Relaxed structures from a DFT study of Ge on Si's site at the C core of the basal 30° Shockley partial in SiC (P63mc)

They can include metastable forms and reference structures, such as a clean host or a free molecule. Learned potentials proposed many of the starting structures, and made any amorphous part.

The defect in the dipole's cell (C448GeSi447, charge +2), relaxed in r2SCAN:
896
Lattice="19.1785 -20.1684 -0.681 18.2296 20.1684 0.7312 0 0 12.3107" pbc="T T T"
C 20.715 -0.312 0.026
Si 11.886 0.264 0.04
Si 17.148 0.311 0.039
Si 20.817 -2.202 0.143
C 15.4 -0.33 0.091
C 17.267 -17.958 0.182
Si 20.835 -17.333 0.19
C 20.886 -15.443 0.245
C 20.898 -5.353 0.247
Si 19.104 -4.73 0.233
C 19.055 -2.834 0.164
C 24.439 -2.798 0.198
Si 15.492 -2.219 0.195
Si 26.217 -2.163 0.224
C 15.551 -15.435 0.278
Si 19.115 -14.808 0.255
C 19.14 -12.914 0.288
C 24.499 -12.923 0.314
Si 15.587 -12.286 0.322
Si 20.926 -12.29 0.29
C 15.592 -10.404 0.324
C 20.931 -10.398 0.302
Si 17.37 -9.772 0.301
Si 22.713 -9.765 0.324
C 17.362 -7.879 0.285
C 22.706 -7.862 0.32
Si 15.582 -7.261 0.299
Si 20.917 -7.247 0.286
C 15.563 -5.376 0.273
Si 13.782 -4.757 0.311
Si 24.472 -4.704 0.284
C 13.744 -2.863 0.275
Si 10.257 -2.332 0.325
C 13.805 -12.904 0.361
C 10.257 -10.392 0.427
C 26.287 -10.403 0.384
Si 12.037 -9.773 0.375
Si 28.07 -9.773 0.45
C 12.033 -7.894 0.356
Si 10.252 -7.285 0.416
Si 26.283 -7.222 0.392
C 10.249 -5.414 0.419
C 26.28 -5.303 0.361
C 28.066 -7.856 0.474
Si 8.478 -4.782 0.495
Si 29.894 -4.709 0.534
C 8.485 -2.9 0.534
C 31.67 -5.349 0.588
C 29.932 -2.799 0.586
Si 4.997 -2.224 0.648
Ge 8.683 0.252 0.607
C 3.216 -2.845 0.662
Si 31.752 -2.198 0.674
C 5.072 -0.329 0.746
C 31.865 -0.298 0.816
Si 3.324 0.311 0.773
Si 35.42 0.321 0.825
Si 30.148 0.362 0.878
C 3.423 2.202 0.871
Si 7.046 2.803 0.943
Si 33.746 2.849 0.95
C 8.852 2.19 1.009
C 30.205 2.246 1.013
C 7.085 4.697 0.998
Si 5.3 5.342 0.964
Si 7.111 7.859 1.041
Si 28.495 2.973 1.144
Si 10.699 5.301 1.126
Si 32.023 5.381 1.063
C 10.69 7.215 1.125
C 28.485 4.817 1.164
Si 26.706 5.427 1.247
C 26.708 7.296 1.236
Si 12.473 7.852 1.207
Si 28.486 7.909 1.173
C 12.465 9.754 1.215
Si 24.924 10.402 1.229
C 24.927 12.279 1.223
Si 12.473 12.918 1.243
C 24.996 2.259 1.333
C 12.498 4.685 1.261
C 23.182 4.755 1.331
Si 16.076 5.35 1.331
Si 21.399 5.377 1.35
C 16.053 7.246 1.285
C 21.383 7.265 1.313
Si 17.826 7.877 1.307
Si 23.15 7.901 1.288
C 17.817 9.765 1.293
C 23.149 9.776 1.268
Si 14.248 10.388 1.26
Si 19.595 10.4 1.293
C 14.252 12.292 1.278
C 19.602 12.292 1.299
Si 17.826 12.914 1.306
Si 23.156 12.908 1.27
C 17.85 14.805 1.335
C 23.171 14.789 1.299
Si 16.081 15.436 1.331
Si 21.408 15.43 1.334
C 14.342 2.19 1.427
C 19.709 2.215 1.439
Si 12.524 2.786 1.357
Si 17.916 2.838 1.434
Si 23.212 2.874 1.386
C 17.867 4.726 1.364
C 16.127 17.334 1.389
Si 17.921 17.962 1.409
Si 19.808 0.321 1.548
Si 25.069 0.373 1.475
C 17.996 19.858 1.486
C 18.065 -0.322 1.584
C 23.357 -0.298 1.551
Si 14.454 0.298 1.604
C 19.928 -17.96 1.714
Si 18.169 -17.328 1.731
C 16.397 -2.847 1.734
C 21.734 -2.822 1.703
Si 18.151 -2.211 1.691
Si 23.5 -2.189 1.703
C 12.665 -0.351 1.695
C 18.214 -15.44 1.788
Si 16.45 -14.803 1.818
Si 21.792 -14.815 1.795
C 21.817 -12.916 1.827
Si 18.253 -12.289 1.832
C 18.259 -10.402 1.839
Si 20.039 -9.769 1.838
C 14.694 -7.882 1.847
C 20.031 -7.872 1.827
Si 18.247 -7.253 1.818
C 18.227 -5.365 1.783
C 23.582 -5.335 1.824
Si 16.441 -4.74 1.794
Si 21.78 -4.722 1.78
C 27.199 -2.731 1.829
Si 12.829 -2.234 1.806
C 16.47 -12.913 1.851
Si 12.925 -12.272 1.911
Si 23.605 -12.295 1.85
C 12.927 -10.399 1.905
C 23.609 -10.396 1.87
Si 14.703 -9.77 1.866
Si 25.392 -9.765 1.914
C 25.387 -7.849 1.921
Si 12.913 -7.266 1.882
Si 23.596 -7.236 1.863
C 12.895 -5.38 1.866
Si 11.114 -4.759 1.942
Si 27.188 -4.674 1.907
C 11.068 -2.833 1.947
Si 9.363 -9.773 1.975
C 9.361 -7.9 1.961
Si 7.588 -7.275 2.021
Si 28.966 -7.233 2.03
C 7.597 -5.401 2.044
C 28.974 -5.319 2.044
Si 5.835 -4.752 2.104
Si 32.582 -4.727 2.15
Si 7.658 -2.266 2.126
Si 29.035 -2.182 2.121
C 5.87 -2.861 2.163
C 32.627 -2.825 2.212
Si 2.346 -2.209 2.211
Si 34.432 -2.204 2.254
C 7.787 -0.384 2.254
C 2.415 -0.314 2.289
Si 0.665 0.318 2.309
Si 6.01 0.288 2.285
C 29.224 -0.287 2.393
C 34.514 -0.307 2.351
Si 32.767 0.332 2.379
C 6.122 2.177 2.446
Si 4.342 2.821 2.428
Si 27.611 0.55 2.505
C 32.845 2.219 2.483
C 4.392 4.715 2.486
Si 9.783 2.745 2.633
Si 31.106 2.873 2.553
C 9.793 4.658 2.634
C 31.125 4.752 2.608
Si 8 5.313 2.562
C 8.007 7.225 2.586
C 27.608 2.359 2.703
Si 29.374 5.423 2.692
C 29.375 7.293 2.703
Si 9.793 7.849 2.654
C 9.787 9.756 2.679
Si 11.57 10.389 2.744
Si 25.835 2.935 2.84
C 25.826 4.794 2.806
Si 13.395 5.329 2.802
C 13.375 7.232 2.761
C 24.043 7.283 2.826
Si 15.154 7.865 2.812
Si 20.491 7.887 2.85
Si 25.815 7.908 2.781
C 15.143 9.759 2.806
C 20.485 9.771 2.831
C 25.815 9.777 2.76
Si 16.925 10.394 2.829
Si 22.26 10.404 2.811
C 11.569 12.301 2.768
C 16.93 12.291 2.84
C 22.266 12.29 2.811
Si 15.152 12.913 2.827
Si 20.494 12.915 2.838
C 11.607 2.139 2.9
C 22.36 2.23 2.945
C 15.192 4.713 2.871
C 20.528 4.736 2.901
Si 18.742 5.362 2.895
Si 24.047 5.405 2.853
C 18.721 7.255 2.853
C 15.175 14.808 2.855
C 20.514 14.801 2.867
Si 18.748 15.435 2.883
C 18.791 17.329 2.939
C 26.055 -0.255 3.046
C 17.04 2.205 2.982
Si 15.239 2.824 2.955
Si 20.572 2.85 2.964
C 15.407 -0.335 3.135
C 20.711 -0.312 3.109
Si 17.151 0.31 3.096
Si 22.449 0.339 3.069
C 19.054 -2.834 3.245
Si 20.815 -2.202 3.223
C 17.268 -17.958 3.26
Si 20.836 -17.333 3.266
C 20.886 -15.442 3.323
Si 19.115 -14.808 3.332
C 15.564 -5.376 3.347
C 20.897 -5.354 3.326
Si 19.103 -4.73 3.312
C 13.745 -2.867 3.332
C 24.448 -2.791 3.274
Si 15.492 -2.223 3.26
Si 26.23 -2.148 3.302
Si 11.79 0.256 3.296
C 15.552 -15.434 3.356
C 13.805 -12.903 3.439
C 19.14 -12.914 3.365
C 24.498 -12.923 3.391
Si 15.587 -12.285 3.398
Si 20.926 -12.29 3.367
C 15.592 -10.404 3.398
C 20.931 -10.398 3.38
Si 17.37 -9.772 3.378
Si 22.713 -9.766 3.402
C 12.033 -7.894 3.433
C 17.362 -7.88 3.361
C 22.705 -7.862 3.398
Si 15.582 -7.261 3.376
Si 20.917 -7.247 3.365
C 26.281 -5.303 3.438
Si 13.783 -4.758 3.384
Si 24.476 -4.7 3.361
C 10.256 -10.391 3.505
C 26.287 -10.403 3.463
Si 12.037 -9.773 3.451
Si 28.07 -9.773 3.528
Si 10.253 -7.287 3.485
Si 26.284 -7.222 3.47
C 10.248 -5.418 3.49
C 28.066 -7.856 3.551
Si 8.476 -4.794 3.585
Si 29.893 -4.709 3.614
C 8.475 -2.924 3.649
Si 10.228 -2.317 3.595
C 31.669 -5.349 3.666
C 3.216 -2.845 3.734
C 29.929 -2.798 3.67
Si 4.996 -2.222 3.719
Si 31.748 -2.195 3.755
C 5.071 -0.327 3.797
Si 3.322 0.312 3.834
C 31.848 -0.295 3.902
Si 8.589 0.262 3.859
Si 35.422 0.322 3.903
C 3.424 2.202 3.946
Si 30.118 0.369 3.968
Si 7.035 2.803 4.025
Si 33.746 2.85 4.028
Si 5.299 5.343 4.042
C 8.812 2.14 4.092
C 30.205 2.245 4.094
C 7.081 4.696 4.076
Si 32.023 5.381 4.141
Si 7.111 7.858 4.119
C 10.217 -0.507 4.16
Si 28.49 2.944 4.226
C 28.482 4.801 4.244
Si 10.701 5.302 4.202
C 10.691 7.215 4.202
C 12.504 4.69 4.333
Si 26.708 5.424 4.325
C 26.708 7.294 4.313
Si 12.474 7.852 4.284
Si 28.486 7.91 4.251
C 12.465 9.754 4.293
C 23.149 9.776 4.345
Si 14.248 10.388 4.338
Si 24.925 10.402 4.306
C 24.928 12.281 4.299
Si 12.472 12.918 4.321
Si 23.157 12.909 4.345
C 24.999 2.265 4.408
Si 12.537 2.797 4.429
C 17.865 4.725 4.442
C 23.182 4.755 4.408
Si 16.074 5.348 4.409
Si 21.399 5.377 4.427
C 16.052 7.245 4.363
C 21.384 7.266 4.391
Si 17.826 7.877 4.384
Si 23.151 7.901 4.366
C 17.817 9.765 4.37
Si 19.595 10.4 4.371
C 14.252 12.292 4.356
C 19.602 12.292 4.377
Si 17.826 12.914 4.384
C 17.85 14.804 4.413
C 23.172 14.79 4.373
Si 16.081 15.436 4.409
Si 21.408 15.431 4.41
Si 25.101 0.385 4.54
C 14.359 2.191 4.499
C 19.707 2.215 4.517
Si 17.913 2.836 4.512
Si 23.214 2.874 4.462
C 16.128 17.333 4.467
Si 17.922 17.962 4.487
C 23.376 -0.292 4.621
Si 19.798 0.32 4.627
C 17.997 19.858 4.566
C 18.047 -0.321 4.663
Si 14.538 0.297 4.665
C 19.931 -17.961 4.792
Si 18.17 -17.329 4.809
C 16.386 -2.843 4.813
C 21.738 -2.821 4.78
Si 18.144 -2.21 4.769
Si 23.505 -2.184 4.777
C 12.849 -0.367 4.75
C 18.214 -15.44 4.865
Si 16.45 -14.803 4.896
Si 21.79 -14.812 4.873
C 16.469 -12.912 4.929
C 21.816 -12.914 4.905
Si 18.253 -12.289 4.91
Si 23.606 -12.296 4.929
C 18.259 -10.402 4.917
C 23.609 -10.397 4.948
Si 14.708 -9.776 4.943
Si 20.038 -9.769 4.916
C 14.705 -7.894 4.924
C 20.029 -7.872 4.904
Si 18.245 -7.253 4.896
Si 23.596 -7.236 4.94
C 12.928 -5.42 4.944
C 18.223 -5.364 4.861
C 23.583 -5.335 4.899
Si 16.436 -4.738 4.872
Si 21.782 -4.721 4.857
C 27.195 -2.735 4.909
Si 12.874 -2.261 4.88
Si 12.925 -12.271 4.989
C 12.928 -10.398 4.983
Si 25.393 -9.765 4.992
C 9.364 -7.893 5.039
C 25.387 -7.85 4.999
Si 12.93 -7.286 4.96
Si 11.154 -4.838 5.016
Si 27.187 -4.674 4.985
C 11.169 -3.01 5.017
Si 9.365 -9.769 5.053
Si 7.587 -7.278 5.101
Si 28.965 -7.233 5.108
C 7.588 -5.408 5.125
C 28.973 -5.321 5.122
Si 5.827 -4.757 5.182
Si 32.582 -4.728 5.227
C 5.841 -2.871 5.241
Si 7.601 -2.253 5.2
Si 29.021 -2.172 5.202
C 32.629 -2.826 5.288
Si 2.352 -2.209 5.289
Si 34.433 -2.204 5.331
C 7.611 -0.36 5.307
C 2.43 -0.314 5.367
C 34.516 -0.307 5.426
Si 0.672 0.317 5.387
Si 5.925 0.302 5.371
C 29.162 -0.267 5.466
Si 32.771 0.334 5.451
C 6.099 2.188 5.526
Si 4.332 2.831 5.508
C 32.846 2.22 5.56
Si 31.108 2.874 5.629
C 4.387 4.72 5.564
Si 8.003 5.309 5.638
Si 9.8 2.74 5.692
C 9.798 4.654 5.705
C 31.125 4.753 5.685
C 8.008 7.222 5.663
Si 9.793 7.847 5.732
C 27.593 2.36 5.783
Si 29.374 5.424 5.764
C 13.375 7.229 5.84
C 29.375 7.293 5.778
C 9.787 9.756 5.757
C 25.816 9.779 5.837
Si 11.569 10.389 5.822
C 11.569 12.3 5.846
C 10.245 -0.517 5.901
Si 25.827 2.938 5.918
C 25.823 4.796 5.886
Si 13.393 5.325 5.883
Si 24.046 5.406 5.931
C 18.721 7.255 5.93
C 24.042 7.284 5.903
Si 15.153 7.865 5.89
Si 20.491 7.887 5.927
Si 25.815 7.909 5.858
C 15.143 9.759 5.884
C 20.485 9.771 5.909
Si 16.924 10.393 5.906
Si 22.26 10.405 5.889
C 16.93 12.291 5.918
C 22.267 12.291 5.889
Si 15.152 12.913 5.904
Si 20.494 12.916 5.916
C 15.176 14.807 5.933
C 20.516 14.802 5.945
Si 27.613 0.552 5.991
C 11.639 2.154 5.959
C 22.361 2.23 6.022
Si 15.235 2.823 6.035
Si 20.573 2.85 6.04
C 15.191 4.712 5.952
C 20.529 4.736 5.978
Si 18.743 5.362 5.972
Si 18.749 15.435 5.961
C 18.794 17.331 6.016
C 25.995 -0.278 6.119
Si 22.455 0.339 6.139
C 17.038 2.206 6.064
C 15.4 -0.331 6.245
C 20.715 -0.313 6.181
Si 11.87 0.264 6.202
Si 17.148 0.311 6.193
C 17.267 -17.958 6.337
Si 20.835 -17.333 6.346
C 19.056 -2.834 6.319
Si 20.817 -2.202 6.298
C 15.551 -15.434 6.434
C 20.886 -15.443 6.401
Si 19.115 -14.808 6.41
C 19.14 -12.914 6.443
Si 20.926 -12.291 6.445
C 17.362 -7.879 6.441
Si 20.917 -7.247 6.442
C 15.563 -5.376 6.428
C 20.898 -5.354 6.402
Si 19.104 -4.731 6.388
Si 24.472 -4.704 6.439
C 13.745 -2.864 6.43
C 24.439 -2.798 6.353
Si 15.493 -2.22 6.35
Si 26.217 -2.163 6.379
C 13.805 -12.904 6.517
C 24.501 -12.927 6.469
Si 15.587 -12.285 6.477
C 15.592 -10.404 6.479
C 20.931 -10.398 6.458
C 26.287 -10.404 6.54
Si 12.037 -9.773 6.53
Si 17.37 -9.772 6.457
Si 22.713 -9.766 6.48
C 12.033 -7.894 6.511
C 22.706 -7.862 6.475
Si 15.582 -7.261 6.454
Si 26.283 -7.222 6.548
C 26.28 -5.303 6.516
Si 13.782 -4.756 6.466
Si 10.25 -2.321 6.49
C 10.257 -10.393 6.582
Si 28.07 -9.773 6.605
C 28.066 -7.856 6.629
Si 10.252 -7.286 6.571
C 10.249 -5.416 6.574
Si 8.478 -4.787 6.65
C 31.67 -5.349 6.744
Si 29.894 -4.709 6.689
C 8.487 -2.91 6.689
C 29.932 -2.799 6.741
C 3.216 -2.845 6.817
Si 4.996 -2.222 6.804
Si 31.752 -2.198 6.829
Si 8.667 0.246 6.751
C 5.069 -0.329 6.904
Si 3.322 0.312 6.93
C 31.865 -0.298 6.971
Si 35.419 0.322 6.98
Si 30.148 0.362 7.034
C 3.423 2.202 7.027
C 8.848 2.114 7.15
Si 7.05 2.786 7.095
Si 33.745 2.849 7.105
Si 5.303 5.336 7.119
C 30.205 2.246 7.169
C 7.09 4.684 7.152
Si 32.023 5.381 7.219
Si 7.112 7.857 7.196
Si 28.495 2.973 7.299
C 28.485 4.817 7.32
Si 10.698 5.295 7.28
C 10.69 7.212 7.28
Si 28.486 7.909 7.328
C 12.499 4.684 7.416
Si 26.706 5.427 7.402
C 16.053 7.246 7.441
C 26.708 7.296 7.391
Si 12.473 7.851 7.362
Si 23.15 7.9 7.444
C 12.464 9.754 7.37
C 17.817 9.765 7.448
C 23.148 9.776 7.423
Si 14.248 10.388 7.416
Si 19.595 10.4 7.448
Si 24.924 10.401 7.384
C 14.252 12.291 7.434
C 24.927 12.279 7.378
Si 12.472 12.918 7.399
Si 23.157 12.909 7.425
C 24.996 2.259 7.488
Si 12.525 2.785 7.512
Si 23.212 2.874 7.541
C 17.867 4.726 7.519
C 23.182 4.755 7.486
Si 16.076 5.35 7.486
Si 21.399 5.377 7.505
C 21.383 7.265 7.469
Si 17.827 7.877 7.462
C 19.602 12.292 7.454
Si 17.826 12.914 7.461
C 17.85 14.805 7.49
C 23.172 14.791 7.454
Si 16.08 15.436 7.487
Si 21.408 15.431 7.489
C 16.126 17.334 7.544
Si 25.069 0.373 7.631
C 14.344 2.189 7.582
C 19.71 2.215 7.594
Si 17.916 2.838 7.589
Si 17.921 17.962 7.564
C 17.994 19.858 7.642
C 18.066 -0.322 7.738
C 23.357 -0.298 7.707
Si 19.809 0.321 7.703
Si 18.151 -2.211 7.846
C 12.668 -0.354 7.848
Si 14.455 0.297 7.758
C 19.928 -17.96 7.87
Si 18.169 -17.328 7.886
C 18.214 -15.44 7.943
Si 21.793 -14.816 7.95
C 18.227 -5.365 7.938
Si 16.441 -4.74 7.949
Si 21.78 -4.722 7.936
C 16.398 -2.847 7.889
C 21.734 -2.822 7.859
Si 23.5 -2.189 7.858
Si 16.45 -14.803 7.973
C 16.47 -12.913 8.006
C 21.818 -12.917 7.982
Si 18.253 -12.289 7.987
Si 23.606 -12.296 8.005
C 18.259 -10.402 7.994
C 23.609 -10.397 8.025
Si 14.703 -9.771 8.021
Si 20.039 -9.769 7.994
C 14.695 -7.882 8.002
C 20.031 -7.872 7.982
Si 12.914 -7.266 8.038
Si 18.247 -7.254 7.973
Si 23.596 -7.236 8.018
C 12.896 -5.382 8.021
C 23.582 -5.335 7.979
C 27.199 -2.731 7.984
Si 12.83 -2.236 7.961
Si 12.925 -12.272 8.067
C 12.927 -10.399 8.06
Si 9.363 -9.774 8.13
Si 25.393 -9.765 8.069
C 9.361 -7.902 8.116
C 25.387 -7.85 8.076
Si 11.114 -4.761 8.096
Si 27.188 -4.674 8.062
C 11.07 -2.837 8.1
Si 7.588 -7.277 8.176
Si 28.966 -7.233 8.185
C 7.596 -5.404 8.198
C 28.974 -5.319 8.199
Si 5.837 -4.751 8.259
Si 32.582 -4.727 8.305
C 5.874 -2.858 8.317
Si 7.665 -2.262 8.27
Si 29.035 -2.182 8.276
C 7.827 -0.371 8.347
C 32.627 -2.825 8.367
Si 2.345 -2.209 8.366
Si 34.432 -2.204 8.409
C 2.412 -0.315 8.444
Si 6.024 0.284 8.432
C 29.224 -0.287 8.548
C 34.514 -0.307 8.506
Si 0.663 0.318 8.464
Si 32.767 0.332 8.535
C 6.125 2.172 8.601
C 32.845 2.219 8.639
Si 4.344 2.818 8.584
C 4.394 4.712 8.642
Si 27.611 0.55 8.66
Si 31.106 2.872 8.708
Si 8.001 5.307 8.716
C 8.008 7.221 8.74
Si 9.782 2.726 8.78
C 9.792 4.645 8.783
C 31.125 4.752 8.763
Si 29.374 5.423 8.847
Si 9.793 7.848 8.808
C 9.786 9.756 8.834
C 27.608 2.359 8.859
C 13.376 7.231 8.916
C 29.375 7.293 8.858
Si 25.815 7.908 8.936
C 25.814 9.776 8.915
Si 11.569 10.389 8.899
C 11.569 12.3 8.923
Si 25.835 2.935 8.995
C 15.193 4.713 9.026
C 25.826 4.794 8.962
Si 13.396 5.328 8.957
Si 24.047 5.404 9.008
C 18.721 7.255 9.008
C 24.042 7.283 8.981
Si 15.154 7.865 8.967
Si 20.491 7.887 9.005
C 15.143 9.759 8.961
C 20.485 9.77 8.986
Si 16.925 10.394 8.984
Si 22.26 10.404 8.966
C 16.93 12.291 8.995
C 22.266 12.29 8.966
Si 15.152 12.913 8.982
Si 20.494 12.915 8.993
C 15.175 14.808 9.011
C 20.514 14.801 9.022
Si 18.748 15.435 9.038
C 11.61 2.134 9.053
C 17.041 2.205 9.137
C 22.36 2.23 9.101
Si 15.24 2.824 9.109
Si 20.572 2.85 9.119
C 20.528 4.736 9.056
Si 18.742 5.362 9.051
C 18.79 17.329 9.094
C 26.055 -0.255 9.201
Si 22.449 0.339 9.224
C 15.412 -0.335 9.288
C 20.711 -0.312 9.264
Si 17.154 0.31 9.25
C 17.268 -17.958 9.415
Si 20.837 -17.333 9.422
C 19.054 -2.834 9.4
C 24.448 -2.791 9.43
Si 15.494 -2.223 9.415
Si 20.815 -2.202 9.378
Si 11.798 0.252 9.447
C 15.552 -15.434 9.511
C 20.887 -15.443 9.478
Si 19.115 -14.809 9.487
C 19.14 -12.914 9.521
C 24.499 -12.924 9.546
Si 20.926 -12.291 9.522
C 20.931 -10.399 9.535
Si 17.37 -9.772 9.534
C 17.363 -7.88 9.517
Si 15.583 -7.262 9.531
Si 20.917 -7.247 9.52
C 15.565 -5.377 9.502
C 20.897 -5.354 9.481
Si 13.784 -4.76 9.538
Si 19.103 -4.731 9.467
Si 24.475 -4.7 9.517
C 13.747 -2.869 9.486
Si 26.23 -2.148 9.458
C 13.805 -12.904 9.594
Si 15.587 -12.286 9.553
C 15.592 -10.404 9.554
C 26.287 -10.404 9.617
Si 12.037 -9.773 9.606
Si 22.713 -9.766 9.557
C 12.033 -7.895 9.588
C 22.705 -7.863 9.553
Si 10.252 -7.289 9.639
Si 26.284 -7.222 9.625
C 10.248 -5.422 9.643
C 26.281 -5.304 9.593
C 10.256 -10.391 9.66
Si 28.07 -9.773 9.682
C 28.066 -7.856 9.706
Si 8.476 -4.796 9.736
Si 10.232 -2.325 9.744
C 31.669 -5.349 9.821
Si 29.893 -4.709 9.769
C 8.476 -2.926 9.796
C 29.929 -2.798 9.826
C 3.216 -2.846 9.888
Si 4.996 -2.223 9.872
Si 31.748 -2.195 9.91
C 5.073 -0.328 9.943
Si 3.324 0.311 9.984
Si 8.598 0.256 9.985
C 31.848 -0.295 10.057
Si 35.421 0.321 10.059
Si 30.118 0.369 10.124
C 3.426 2.201 10.101
C 8.815 2.135 10.248
C 30.205 2.245 10.249
Si 7.039 2.8 10.181
Si 33.746 2.85 10.183
C 7.083 4.694 10.232
Si 5.3 5.341 10.197
C 10.227 -0.517 10.309
Si 32.023 5.381 10.296
Si 7.111 7.858 10.273
Si 28.49 2.944 10.381
C 28.482 4.801 10.4
Si 10.702 5.301 10.352
C 10.692 7.215 10.355
Si 12.474 7.852 10.439
Si 28.486 7.91 10.406
C 12.465 9.754 10.448
C 12.504 4.688 10.487
Si 26.708 5.424 10.48
C 16.052 7.245 10.519
C 21.384 7.265 10.546
C 26.708 7.294 10.469
Si 17.826 7.876 10.54
Si 23.151 7.901 10.521
C 17.817 9.765 10.526
C 23.149 9.776 10.5
Si 14.248 10.388 10.493
Si 19.595 10.4 10.526
Si 24.925 10.402 10.461
C 14.252 12.292 10.511
C 19.602 12.292 10.532
C 24.928 12.281 10.455
Si 12.472 12.918 10.476
Si 17.826 12.914 10.539
Si 23.157 12.909 10.5
C 23.172 14.79 10.526
C 24.999 2.265 10.563
Si 12.538 2.795 10.583
Si 23.214 2.874 10.618
C 17.865 4.725 10.597
C 23.182 4.755 10.564
Si 16.074 5.348 10.565
Si 21.399 5.377 10.582
C 17.85 14.804 10.568
Si 16.081 15.436 10.565
Si 21.408 15.43 10.564
C 16.127 17.333 10.622
Si 17.922 17.962 10.643
Si 25.101 0.385 10.695
C 14.361 2.191 10.654
C 19.707 2.215 10.673
Si 17.913 2.836 10.668
C 17.996 19.858 10.722
C 18.048 -0.321 10.819
C 23.376 -0.292 10.777
Si 14.545 0.297 10.818
Si 19.799 0.32 10.783
C 19.931 -17.961 10.947
C 21.738 -2.82 10.935
Si 18.144 -2.21 10.925
Si 23.505 -2.184 10.933
C 12.86 -0.368 10.899
Si 18.17 -17.329 10.964
C 18.215 -15.44 11.021
Si 21.79 -14.812 11.028
C 18.223 -5.364 11.016
Si 16.436 -4.738 11.028
Si 21.782 -4.721 11.013
C 16.386 -2.843 10.968
Si 12.877 -2.264 11.033
Si 16.45 -14.803 11.051
C 16.47 -12.912 11.084
C 21.816 -12.914 11.06
Si 12.925 -12.271 11.144
Si 18.253 -12.289 11.065
Si 23.605 -12.295 11.083
C 12.928 -10.398 11.138
C 18.259 -10.402 11.072
C 23.609 -10.396 11.103
Si 14.708 -9.777 11.099
Si 20.038 -9.769 11.071
Si 25.393 -9.765 11.147
C 14.706 -7.896 11.08
C 20.03 -7.872 11.06
Si 12.931 -7.288 11.115
Si 18.245 -7.253 11.051
Si 23.596 -7.236 11.095
C 12.931 -5.423 11.098
C 23.583 -5.335 11.055
Si 27.187 -4.674 11.14
C 27.195 -2.735 11.064
Si 9.365 -9.769 11.208
C 9.364 -7.893 11.195
C 25.387 -7.849 11.154
Si 11.156 -4.845 11.168
C 11.173 -3.021 11.164
Si 7.587 -7.277 11.256
Si 28.965 -7.233 11.263
C 7.589 -5.406 11.279
C 28.972 -5.321 11.277
Si 5.825 -4.759 11.337
Si 7.597 -2.264 11.343
Si 32.583 -4.728 11.382
C 5.838 -2.876 11.395
C 32.629 -2.826 11.443
Si 2.353 -2.21 11.444
Si 29.021 -2.172 11.357
C 7.593 -0.381 11.402
Si 34.433 -2.204 11.486
C 2.433 -0.314 11.521
Si 0.673 0.317 11.541
Si 5.923 0.301 11.517
C 29.162 -0.267 11.621
C 34.516 -0.307 11.581
Si 32.771 0.334 11.607
C 6.104 2.187 11.683
C 32.846 2.22 11.716
Si 4.335 2.83 11.664
C 4.387 4.72 11.72
Si 9.804 2.756 11.846
Si 31.108 2.874 11.784
C 31.125 4.753 11.84
Si 8.002 5.313 11.792
C 8.008 7.225 11.818
C 27.593 2.36 11.938
C 9.8 4.664 11.857
Si 29.374 5.424 11.919
C 29.375 7.293 11.934
Si 9.793 7.848 11.886
C 9.787 9.756 11.911
C 10.293 -0.55 12.007
C 25.823 4.796 12.041
Si 13.393 5.325 12.038
C 13.374 7.229 11.995
Si 15.153 7.864 12.045
Si 25.815 7.909 12.013
C 15.143 9.759 12.039
C 25.816 9.779 11.993
Si 11.57 10.389 11.977
Si 22.26 10.405 12.044
C 11.569 12.3 12.001
C 22.267 12.291 12.044
Si 27.613 0.552 12.146
C 11.639 2.153 12.114
Si 25.827 2.938 12.074
C 15.19 4.713 12.107
C 20.529 4.736 12.133
Si 18.743 5.362 12.128
Si 24.046 5.406 12.086
C 18.721 7.255 12.086
C 24.042 7.284 12.059
Si 20.491 7.887 12.082
C 20.485 9.771 12.064
Si 16.924 10.393 12.062
C 16.93 12.291 12.073
Si 15.152 12.913 12.06
Si 20.494 12.915 12.071
C 15.176 14.807 12.088
C 20.516 14.802 12.1
Si 18.749 15.435 12.116
C 17.038 2.206 12.22
C 22.361 2.23 12.177
Si 15.235 2.823 12.191
Si 20.573 2.85 12.196
C 18.794 17.331 12.172
C 25.995 -0.278 12.274
Si 22.454 0.339 12.294
